Q: What does HSE06 + one-dimensional multiphonon theory give for an Al substitutional on Ge (Al(Ge)) in tetragonal germanium dioxide (μ_tot(q = 0) = 1 μB, μ_tot(q = -1) = 0 μB) (remark: from an extrapolated curve; near or past the s-wave limit, so it only shows fast capture; such values missed their lab check badly, and real capture can be far faster)?
A: The hole capture cross section by direct multiphonon emission at 300 K for the defect in charge state -1 is 6.5e-14 cm², the hole capture cross section by direct multiphonon emission at 150 K for the defect in charge state -1 is 4.4e-14 cm², the hole capture cross section by direct multiphonon emission at 450 K for the defect in charge state -1 is 9.4e-14 cm², the direct multiphonon hole capture coefficient at 300 K for the defect in charge state -1 is 6.7e-07 cm³/s and the apparent activation energy Eσ for hole capture at charge -1, from the cross-section near 300 K is 0.02 eV.

Q: What does LAK ΔSCF on r2SCAN geometries give for an added Mg atom (bonded to 7 O at 2.02 to 2.48 Å; 3.2 Å into the monoclinic HfO2(010) from the electrode's outer plane) at Mg on Hf's site (3.2 Å into the monoclinic HfO2(010) from the electrode's outer plane) in a stack of monoclinic HfO2(010) between Mo(110) electrodes with 5.6 more O per nm² (remark: atoms' shifts narrowly missed their lab check; one small model of the interface; the oxide's binding energies are probably too high)?
A: The Mg 2p BE (vs. EF, calibrated to one measured line) is 50.14 eV.

Q: What does HSE06 on r2SCAN geometries give for an O atom (bonded to 1 In and 3 Zn; 3.15 Å from the defect) at an O vacancy holding one H (charge +1; as H on metal; the missing O was bonded to 1 In and 3 Zn; nearest metals Zn at 1.9 Å, Zn at 1.9 Å, In at 2.4 Å, Zn at 2.8 Å and In at 3.0 Å) in amorphous InZnO_x (In/Zn = 1/2) (remark: such values missed their lab check; a learned potential made the glass; includes a lasting rearrangement of the glass)?
A: The oxygen-17 quadrupolar coupling C_Q is 2.92 MHz.

Q: What does r2SCAN on HSE06 geometries give for the complex formed by a C substitutional on Al and a Zr substitutional on Al (C(Al)–Zr(Al)) in alpha-alumina (charge -1, spin 1/2, about C1 symmetry, nucleus: Al with 6 O at 1.81 to 1.97 Å, 2.68 Å from the atom with the most spin) (remark: this charge is never the stable one; the isotropic part lacks core polarization)?
A: The a_iso(²⁷Al) is 62.2 MHz and the ²⁷Al dipolar hyperfine coupling b (A∥ = a_iso + 2b) is 2.87 MHz.

Task: estimate the PBEsol ΔSCF on r2SCAN+rVV10 geometries result for a C atom (in C6H14N; bonded to 3 H and C; one of 4 alike) of the adsorbed product of the step SiH3(NiPr2) → SiH3* + NiPr2* on bare Ge(100), with buckled dimers (p(2×2)) (coverage 0.78 per nm²) (remark: its lab check passed, but had no case like this; the product may have lower forms).
Answer: C 1s BE (vs. E_vac of the adsorbate-free surface, one-point calibration to experiment) 289.18 eV

Q: What does ωB97M-V//ωB97X-D3(BJ) give for the product complex of the gas-phase silylation Ru(CH2CHCH2)2(cod) + Si2H6 → Ru(CH2CHCH2)(SiH3)(cod) + SiH3CH2CHCH2 (singlet; cod: 1,5-cyclooctadiene) (remark: not checked against measurements)?
A: The 298 K enthalpy referenced to the isolated reactants is -42.1 kJ/mol.

Q: What does rev-vdW-DF2 give for an ordered monolayer of the phosphonic acid C11H26NO3P (R-PO(OH)2 → RPO3H* + H*, R = 11-aminoundecyl, H* on a surface anion) on uncoated wurtzite-phase ZnO (101̄0) (3.98 molecules/nm², 2 per cell) (remark: this kind of calculation missed its lab check; such changes were mostly too negative; a proton has passed between the heads, so the equation gives their average form)?
A: The work function change upon coating (vacuum level shift, no band bending) is -0.87 eV.

Task: estimate the DFT (r2SCAN) result for an O atom (bonded to 3 In and 1 Ga; 3.03 Å from the defect) at an O vacancy holding two H (charge 0; as two H on metals; the missing O was bonded to 2 In and 2 Ga; nearest metals Ga at 1.8 Å, In at 2.3 Å, Ga at 2.5 Å, In at 2.6 Å and Ga at 3.5 Å) in amorphous In-Ga oxide (In:Ga = 3:1) (remark: such values missed their lab check; a learned potential made the glass).
Answer: oxygen-17 quadrupolar coupling C_Q 3.33 MHz and EFG asymmetry parameter η 0.66

Task: estimate the hybrid DFT (HSE06) result for the complex formed by a Si substitutional on Hf and a Ti substitutional on Hf (Si(Hf)–Ti(Hf)) in monoclinic hafnium oxide (P2₁/c, monoclinic) (spin-1/2 center with charge +1 and roughly C1 symmetry) (remark: a lower, rearranged state exists).
Answer: spin population summed over all Hf atoms -0.02 electrons, spin population summed over all O atoms 1.03 electrons, spin population summed over all Si atoms -0.01 electrons and spin population summed over all Ti atoms 0.00 electrons

Task: estimate the rev-vdW-DF2//r2SCAN+rVV10 result for the reaction O-GaEt2* + NH2 → O-GaEt(CH2CH2)* + NH3 (hydrogen abstraction by a radical; following O-H* + GaEt3 → O-GaEt2* + C2H6; the grafted Ga is bonded to one O and one OH of the surface) on low-cristobalite SiO₂(101) carrying 4.9 single (Q³) SiOH groups per 100 Å² (simulation box cross-sectional area: 1.63 nm2) (remark: not checked against measurements; depends by tenths of an eV on whether the radical is hydrogen-bonded; depends on whether the radical takes a hydrogen bond).
Answer: E(TS) − E(adsorbed reactants) -0.02 eV, TS energy relative to isolated reactants -0.55 eV, ΔE‡_rev (adsorbed products → TS) 0.73 eV and effective activation barrier E_eff (maximum height of any state above any preceding state, desorption included) 0.67 eV

Q: What does LAK on r2SCAN geometries give for a Ga atom (bonded to 5 O at 1.87 to 2.05 Å) in amorphous mixed oxide of indium, gallium and zinc in the atomic proportions 3:2:1 (defect-free, melt-quenched sample 7) (remark: such values missed their lab check; a learned potential made the glass)?
A: The ⁷¹Ga C_Q is -15.4 MHz.

Task: estimate the rev-vdW-DF2 on r2SCAN+rVV10 geometries result for graphene (free-standing) with a divacancy whose 4 rim atoms are N instead of C, plus one C atom (remark: r2SCAN+rVV10 missed the one such barrier measured; only between two bound sites, not for getting free; leaving the opening costs more; changing places with one of the sheet's atoms may be far easier; partly strain, at r2SCAN+rVV10's lattice constant).
Answer: Ea for sheet penetration from the landing site 0.09 eV

Q: What does DD-PBE0 give for substitutional Cl at the O site in a-InGaZnO with In:Ga:Zn = 1:1:2 (O site whose first coordination shell was Zn at 1.93, 2.01 and 2.11 Å plus In at 2.08 Å) (remark: a learned potential made the glass; not checked against measurements; one site in one model; includes a lasting rearrangement of the glass)?
A: The Fermi level, counted upwards from the conduction band minimum, at which the ion takes two electrons and parts into a neutral O vacancy and a distant ion (charge +1) is -0.05 eV.

Q: What does rev-vdW-DF2 give for the dissociation of Zn(acac)* into Zn* and acac* on Pt(111) (acac: acetylacetonate)?
A: The length of the breaking Zn-O bond in the transition state is 2.71 Å, the ν‡ (magnitude of the imaginary frequency, fixed slab) is 62 cm^-1, the net QTAIM charge on the adsorbate in the transition state is 0.32 e and the ZPE correction to the forward barrier is -0.03 eV.

Q: What does PBEsol ΔSCF on HSE06 geometries give for a Si atom (bonded to 3 O at 1.63 to 1.65 Å and 1 Si at 2.47 Å; 1.4 Å from the defect's centre; 5.9 Å into the amorphous SiO2 from the other interface) at an O vacancy (charge 0; 5.6 Å into the amorphous SiO2 from the interface) in a stack of SiO₂ on (001)-oriented Si₀.₅Ge₀.₅ strained to match the silicon lattice (remark: atoms' shifts narrowly missed their lab check; one small model of the interface; the alloy is an ordered stand-in; a final state kept from drawing electrons into an empty level; the frozen core made Si's shifts 12% too large in test molecules)?
A: The XPS binding-energy shift of Si 2p from the same atom's defect-free value is -0.53 eV, the Si 2p initial-state shift referenced to the same atom without the defect is -0.04 eV and the contribution of final-state screening to the silicon 2p XPS shift compared with the same atom without the defect is -0.49 eV.

Task: estimate the DFT (PBEsol) result for diffusion of the interstitial O along the coincidence interface of NiAl(110) with N-terminated wurtzite AlN(000-1) (8:11 coincidence cell, rotation angle 12.4°, AlN strained by 3.7% and -2.7%) (remark: the same calculation in r2SCAN missed its lab check; an idealized interface; some host atoms leave their sites in the lowest form).
Answer: migration activation energy Ea,m parallel to [001] 2.04 eV, migration activation energy Ea,m parallel to [11̄0] 1.30 eV, lowest-direction migration energy relative to bulk 1.14 eV and migration barrier in the easiest direction minus the bulk's, plus the segregation energy -1.61 eV

Task: estimate the ωB97M-V/SMD//B3LYP-D4 with no outer waters and a literature proton hydration energy result for the solution-phase equilibrium [As(C₄H₃O₆)(OH)₃]⁻ ⇄ [As(C₄H₂O₆)(OH)₃]²⁻ + H⁺ (solvent: water) (ligand, in any protonation state: L-tartrate) (remark: this method missed its lab check; the method's mean absolute error on like measurements is 4.1 log units).
Answer: −log Ka at 25 °C 4.1 and ΔrG° at 25 °C 23.3 kJ/mol

Task: estimate the r2SCAN+rVV10 result for a monolayer of NbOI₂-structured NbOClBr with its Cl above and its Br below (clamped-lattice coherent switching, path coordinate s taken over all atoms) (remark: not checked against measurements).
Answer: metal polar displacement along the M–O chain axis at s = 0.04 Å on the switching path 0.11 Å, metal polar displacement along the M–O chain axis at s = 0.09 Å on the switching path 0.08 Å, metal polar displacement along the M–O chain axis at s = 0.14 Å on the switching path 0.05 Å, metal polar displacement along the M–O chain axis at s = 0.19 Å on the switching path 0.02 Å and metal polar displacement along the M–O chain axis at s = 0.25 Å on the switching path 0.00 Å

Task: estimate the r2SCAN on r2SCAN+rVV10 geometries result for a Cl atom (bonded to 3 Mo of the surface) of reacted SiH3Cl (split into SiH2 (on Mo), H (on Mo) and Cl (on Mo)) on uncovered (110) face of molybdenum (adsorbed at an areal density of 0.89/nm²) (remark: other products may be lower).
Answer: ground-state q_Bader(Cl) -0.65 e, Q_Bader of Cl (final state, incl. core-hole charge) -0.12 e and Bader electrons gained by the adsorbate upon core-hole creation (overestimates the charge transfer) 0.50

Q: What does DD-PBE0 on r2SCAN geometries give for an Mo atom dissolved interstitially in amorphous Y₂O₃ (EF halfway between the valence and conduction band edges) (remark: not checked against measurements; a learned potential made the glass)?
A: The minimum-energy charge state q is 4 e.

Q: What does rev-vdW-DF2 give for solid Al2(C9H14N2)2(Me)2 (C9H14N2 has SMILES CC(C)(C)[N-]Cc1ccc[n-]1) (molecular crystal, SG C2/c, 4 f.u./primitive cell)?
A: The D_calc is 1.225 g/cc and the unique-axis length is 14.999 Å.

Q: What does PBE0-D3(BJ) on r2SCAN+rVV10 geometries give for the reaction Ca-O + H2 → Ca-H + H-O of one molecule with one Ca-O bond in amorphous CaMgSi2O6 (at one 2.36 Å bond picked as typical, with the attacked Ca bonded to 6 O, and the leaving O to 1 Si, 1 Mg and 1 Ca at angles of 104° and 129° to the bond) (remark: not checked against measurements; a learned potential made the glass; the search is unsure in glasses with a metal)?
A: The initial-state energy (molecule next to the bond) referenced to the free gas and the bare glass is -0.06 eV.

Q: What does DD-r2SCAN give for Se on O's site in bixbyite In2O3 (Ia-3) (net spin 1 μB at charge +1 and 0 μB at charge 0) (remark: one charge is never the lowest (negative U); such barriers missed their lab check, and real ones can be far lower)?
A: The classical electron trapping barrier from configuration-coordinate potential energy curves, defect charge +1 before capture is 0.02 eV and the Marcus electron-capture barrier, q = +1 is 0.07 eV.

Task: estimate the hybrid DFT (HSE06) result for a missing O atom (v(O)) in rhombohedral lanthanum aluminate (R3̄c, rhombohedral) (μ_tot(q = +2) = 0 μB, μ_tot(q = +1) = 1 μB) (remark: such values missed their lab check).
Answer: spectral width of the emission at T = 0 K (e⁻ capture, initial q = +2) 0.53 eV and full width at half maximum of the emission band at 0 K for hole capture at charge +1 0.52 eV